First-principles data

Y4C5 [Pbam], (201) surface / r2SCAN+rVV10 / surface energy per unit area: 1.23 J/m^2
(401)-oriented Mg₄Zn₃O₇ surface [C2/m] / r2SCAN / surface energy per unit area: 0.96 J/m^2